Compound, System, Functional, Remark, Result
α-quartz SiO2(10-10) with 7.6 vicinal silanols per nm², "band of the Si-O stretch of OH bonded to Si (the lower in wavenumber of 2 such; 5 modes per cell), 1.3 nm² cell", r2SCAN+rVV10, -, ⟨d⟩ of the stretching bonds 1.634 Å; bond-projected interatomic force constant in Cartesian coordinates 25.0 eV/Å²
fully passivated Si(100)-2×1 with one OH on each dimer atom along one side of the row and one H on each along the other, "band of the Hf-O stretch of O bonded to Hf and Si (mixed with the motion of the slab's own bonds; Si-O stretch of O bonded to Hf and Si; one mode per cell) at the reacting site after the step O-H* + Hf(NEtMe)4 → O-Hf(NEtMe)3* + HNEtMe, simulation cell of 1.2 nm²", r2SCAN+rVV10, the product may have lower forms, ⟨d⟩ of the stretching bonds 1.961 Å; bond-projected interatomic force constant in Cartesian coordinates 19.3 eV/Å²; contrib. of named motion to band 52 %
amorphous InGaZnO4 with 6.9 OH per nm², "band of the symmetric Mo-O stretch of O bonded to Ga and Mo (mixed with the Ga-O stretch of O bonded to Ga and Mo; one mode per cell) at the reacting site after the step O-H* + O-MoO2Cl* → (O)2MoO2* + HCl (earlier: MoO2Cl2 binds at O-H and loses Cl as HCl), 1.2 nm² cell", DFT-PBEsol, "one small patch, and a learned potential made the glass; the product may have lower forms", ⟨d⟩ of the stretching bonds 1.843 Å
bare (0001)-oriented Ru, "band of the symmetric N-H stretch of NH2 bonded to two Ru (2 modes per cell) at the reacting site after the step N2H4 → NH2* + NH2* (N2H4 dissociates at its N-N bond), simulation cell of 1.0 nm²", r2SCAN+rVV10, the product may have lower forms, ⟨d⟩ of the stretching bonds 1.017 Å; bond-projected interatomic force constant in Cartesian coordinates 39.7 eV/Å²